DFT results

When a Pd-on-Ag substitution in Li7Ag5Sc4Sn4O20 [C2/m, no. 12] is calculated with the study of a defect (r2SCAN+rVV10, along one configuration coordinate), the room-temperature linewidth of the acceptor emission band is 0.43 eV and the HR factor of the defect is 7.2.
We ran the study of a defect (r2SCAN+rVV10, along one configuration coordinate) on a P-on-S substitution in HgZn2SiS5 [P1, no. 1] and found that its room-temperature linewidth of the acceptor emission band is 0.35 eV and its HR factor of the defect is 14.8.
We ran the study of a defect (r2SCAN, along one configuration coordinate) on a N-on-O substitution in HfOSe [P213, no. 198] and found that its room-temperature linewidth of the acceptor emission band is 0.36 eV and its HR factor of the defect is 13.9.
We ran the study of a defect (r2SCAN+rVV10, along one configuration coordinate) on a P-on-S substitution in germanium disulphide (GeS2) [I213, no. 199] and found that its room-temperature linewidth of the acceptor emission band is 0.35 eV and its HR factor of the defect is 9.4.
When a Si-on-P substitution in KMg2PTe [C2/m, no. 12] is calculated with r2SCAN meta-GGA, the room-temperature linewidth of the acceptor emission band is 0.37 eV and the HR factor of the defect is 14.5.
When a P-on-S substitution in defect chalcopyrite cadmium gallium sulfide is calculated with the study of a defect (r2SCAN, along one configuration coordinate), the room-temperature linewidth of the acceptor emission band is 0.42 eV and the HR factor of the defect is 28.6.
When Ca on La's site in La3TaS7 [P63] is calculated with the study of a defect (r2SCAN, along one configuration coordinate), the room-temperature linewidth of the acceptor emission band is 0.37 eV and the HR factor of the defect is 19.1.
We ran the study of a defect (r2SCAN+rVV10, along one configuration coordinate) on a Ge-on-As substitution in Be2AsBr [I-42d, no. 122] and found that its room-temperature linewidth of the acceptor emission band is 0.44 eV and its HR factor of the defect is 10.2.